Computed values

* Sr2La2O2S3 [C2/m, No. 12]: LDA volume 23.9 Å³/atom
* Ba2SrPbTe4 [P2/m, No. 10]: PBEsol volume 38.2 Å³/atom
* Cs2Se [Fm-3m, No. 225]: rSCAN volume 50.3 Å³/atom
* MgZnO2 [Pmc21]: PBEsol formation enthalpy -2.07 eV atom⁻¹
* Sr2Cu2InSi [P4mm]: vdW-DF2 formation enthalpy -0.27 eV atom⁻¹
* TiS2 [P63mc, No. 186]: optB88-vdW (remark: without LO-TO splitting) ω_max(Γ) 386 1/cm
* ZnVF6 [R-3m, No. 166]: r2SCAN formation enthalpy -2.61 eV atom⁻¹
* Pb2HfTiO6 [Imm2, No. 44], 4 GPa: HSE06 lowest zone-center optical phonon frequency (negative if imaginary) 40.56 1/cm
* Mg4SnC2Sb [P-6m2]: BEEF-vdW formation enthalpy 0.31 eV atom⁻¹
* Al5P4Sb [I-4]: PBEsol formation enthalpy -0.46 eV atom⁻¹
* In2O3 [P63/mmc, No. 194], 2 GPa: LDA calculated bandgap energy 0.83 eV; vs experiment: In2O3 (Ia-3): optical gap 3.75 eV (undoped)
* MgZn3Ge4As8 [P1, No. 1]: rev-vdW-DF2 (remark: doubtful: it includes the strain energy of another functional's geometry) formation enthalpy -0.14 eV atom⁻¹